Computed values

DFT (r2SCAN) run on Co2FeZn (P4/mmm) finished: near-Fermi-level density of states (DOS, window half-width ≈ 0.2 eV) = 0.478 states/eV per atom, average electron speed at the Fermi level = 4.050 10⁵ m/s, spin polarization ratio near the Fermi energy = -46.23 %, maximum spin magnetic moment on a single atom = 3.034 Bohr magnetons
hybrid DFT (HSE06) run on Ag2Li4La (I4/mmm) finished: near-Fermi-level density of states (DOS, window half-width ≈ 0.2 eV) = 0.486 states/eV per atom
hybrid DFT (HSE06) run on Ga2CaSi2 (P-3m1) finished: near-Fermi-level density of states (DOS, window half-width ≈ 0.2 eV) = 0.112 states/eV per atom
DFT (r2SCAN) run on Cd2Cs (Imma) finished: near-Fermi-level density of states (DOS, window half-width ≈ 0.2 eV) = 0.691 states/eV per atom
HSE06+D3(BJ) run on h-W2N3 finished: near-Fermi-level density of states (DOS, window half-width ≈ 0.2 eV) = 0.275 states/eV per atom
DFT (r2SCAN) run on CaZr2Pt2 (I4/mmm) finished: near-Fermi-level density of states (DOS, window half-width ≈ 0.2 eV) = 0.464 states/eV per atom, isotropically averaged Drude plasma energy = 3.390 eV, ħω_p,ab = 3.029 eV, unscreened plasma frequency along c = 4.016 eV, product of resistivity and electron mean free path, averaged over directions = 20.97 10⁻¹⁶ Ω m², in-plane ρλ product = 27.27 10⁻¹⁶ Ω m²
TM run on NbHf2Se2Te4 (P3m1), under uniaxial strain of +1.5% in the [11-20] direction, other dimensions fixed finished: near-Fermi-level density of states (DOS, window half-width ≈ 0.2 eV) = 0.405 states/eV per atom
DFT (r2SCAN) run on MoHf2SiC4 (P3m1) finished: near-Fermi-level density of states (DOS, window half-width ≈ 0.2 eV) = 0.273 states/eV per atom
DFT-PBEsol run on GaPdHf (P-6m2) finished: near-Fermi-level density of states (DOS, window half-width ≈ 0.2 eV) = 0.604 states/eV per atom, shear modulus (VRH average) = 60.90 GPa, E_Hill = 161.0 GPa, single-crystal elastic constant C11 = 278.5 GPa, single-crystal elastic constant C12 = 128.2 GPa, single-crystal elastic constant C13 = 104.7 GPa
HSEsol+SOC run on Pd2PtTi (P4/mmm), in the unit cell of HfPtPd2 finished: near-Fermi-level density of states (DOS, window half-width ≈ 0.2 eV) = 0.238 states/eV per atom, average electron speed at the Fermi level = 3.461 10⁵ m/s
DFT (r2SCAN) run on Al4Pt2Ru (R-3m), ε_[0001] = +2%, uniaxial finished: near-Fermi-level density of states (DOS, window half-width ≈ 0.2 eV) = 0.243 states/eV per atom, strain energy = 4.318 meV/atom, tension-positive uniaxial stress = 4.531 GPa
vdW-DF-cx run on PdPt2Cr (P4/mmm) finished: near-Fermi-level density of states (DOS, window half-width ≈ 0.2 eV) = 1.250 states/eV per atom, average electron speed at the Fermi level = 2.831 10⁵ m/s, spin polarization ratio near the Fermi energy = 57.87 %, maximum spin magnetic moment on a single atom = 2.655 Bohr magnetons
HSEsol run on Nb4Ta3 (I4/mmm), +1.5% equibiaxial strain in (110) finished: near-Fermi-level density of states (DOS, window half-width ≈ 0.2 eV) = 1.138 states/eV per atom, strain energy = 3.462 meV/atom, half-trace of the in-plane stress tensor (compression negative) = 2.309 GPa
PBEsol+SOC run on Sc4Y (I4/mmm) finished: near-Fermi-level density of states (DOS, window half-width ≈ 0.2 eV) = 1.796 states/eV per atom
HSE03 run on Ta3Se (Pm-3n) finished: near-Fermi-level density of states (DOS, window half-width ≈ 0.2 eV) = 0.426 states/eV per atom
DFT (r2SCAN) run on VTe2 (R3m), in the unit cell of TaTe2 finished: near-Fermi-level density of states (DOS, window half-width ≈ 0.2 eV) = 0.268 states/eV per atom, average electron speed at the Fermi level = 2.085 10⁵ m/s, spin polarization ratio near the Fermi energy = 76.02 %, maximum spin magnetic moment on a single atom = 1.358 Bohr magnetons
DFT (r2SCAN) run on CSi5 (Imm2) finished: near-Fermi-level density of states (DOS, window half-width ≈ 0.2 eV) = 0.043 states/eV per atom, shear modulus (VRH average) = 88.54 GPa, E_Hill = 212.9 GPa, νH = 0.202, empirically estimated Vickers hardness = 13.37 GPa, isotropic aggregate VP = 9.579 km s⁻¹
DFT (r2SCAN) run on TiAs (P-6m2), -1% equibiaxial strain in (0001) finished: near-Fermi-level density of states (DOS, window half-width ≈ 0.2 eV) = 0.309 states/eV per atom, average electron speed at the Fermi level = 3.697 10⁵ m/s, spin polarization ratio near the Fermi energy = 13.67 %, maximum spin magnetic moment on a single atom = 0.687 Bohr magnetons, strain energy = 1.940 meV/atom, half-trace of the in-plane stress tensor (compression negative) = -1.857 GPa
DFT-PBEsol run on ZrSi (Fm-3m) finished: near-Fermi-level density of states (DOS, window half-width ≈ 0.2 eV) = 0.248 states/eV per atom, average electron speed at the Fermi level = 4.500 10⁵ m/s, shear modulus (VRH average) = 48.04 GPa, E_Hill = 127.3 GPa, total energy with respect to the Cmcm structure = 280.2 meV/atom, νH = 0.325
DFT (r2SCAN) run on Zn5Ti (Cmmm) finished: near-Fermi-level density of states (DOS, window half-width ≈ 0.2 eV) = 0.432 states/eV per atom
vdW-DF-cx run on Sn3Si7 (I-4m2) (remark: doubtful: the average over energy may be far from the value at the Fermi level itself, and can even change the other way) finished: near-Fermi-level density of states (DOS, window half-width ≈ 0.2 eV) = 0.132 states/eV per atom
DFT-PBEsol run on CuInGe2O6 (R3) finished: near-Fermi-level density of states (DOS, window half-width ≈ 0.2 eV) = 0.705 states/eV per atom, shear modulus (VRH average) = 86.48 GPa, E_Hill = 221.7 GPa, single-crystal elastic constant C11 = 338.8 GPa, single-crystal elastic constant C12 = 147.1 GPa, single-crystal elastic constant C13 = 91.16 GPa
DFT (r2SCAN) run on ZnIr2V (P4/mmm), -1% equibiaxial strain in (001) finished: near-Fermi-level density of states (DOS, window half-width ≈ 0.2 eV) = 0.725 states/eV per atom, average electron speed at the Fermi level = 5.114 10⁵ m/s, strain energy = 2.569 meV/atom, half-trace of the in-plane stress tensor (compression negative) = -2.861 GPa
PBEsol+D3(BJ) run on Al3Li (Cmmm), in the unit cell of ZnAl3 finished: near-Fermi-level density of states (DOS, window half-width ≈ 0.2 eV) = 0.379 states/eV per atom, average electron speed at the Fermi level = 10.77 10⁵ m/s